HSE06 ΔSCF on r2SCAN+rVV10 geometries predicts that a Cl atom (in Cl2Si; bonded to Si; one of 2 alike) of reacted SiCl2 (inserted into a surface Si-O bond) on amorphous SiO2 with 4.1 OH groups/nm² (at a coverage of 0.69/nm²) (remark: its lab check passed, but had no case like this; one small patch, and a learned potential made the glass; the surface is metastable, as it has a lower form; other products may be lower) has a Cl 2p3/2 core ionization energy (relative to the vacuum level of the surface with no adsorbate, calibrated using one experimental peak) of 205.52 eV.

r2SCAN ΔSCF gives an O atom (neighbours Ga at 1.87 Å (which has 4 O), Ga at 1.88 Å (4 O), In at 2.20 Å (5 O)) in InGaZnO4 in a low-density amorphous state at 5.24 g/cm³ (defect-free, melt-quenched sample 8) (remark: not checked against measurements; a learned potential made the glass) an O 1s chemical shift in binding energy, referenced to the average of all O sites in the defect-free film of 0.62 eV.